* TiN(111), with a full layer of F in the places of the next N, reaction F* + MoO2Cl2 → MoO2FCl2* (bound by one of its O in the place of that F), 0.93 nm² cell: RPBE//r2SCAN+rVV10 (remark: r2SCAN+rVV10 missed its lab check on barriers; a higher saddle may lie on the way; includes a rearrangement of the surface; the saddle may be that of another motion) activation barrier (from the adsorbed state) 0.02 eV
* clean NiAl (110) facet, reaction BuSH → SBu* + H* (by S-H scission; BuSH = butanethiol), surface cell area 0.92 nm²: optB88-vdW//r2SCAN+rVV10 (remark: r2SCAN+rVV10 missed its lab check on barriers; an unconfirmed saddle) activation barrier (from the adsorbed state) 0.27 eV, transition-state energy (relative to the separated reactants) -0.59 eV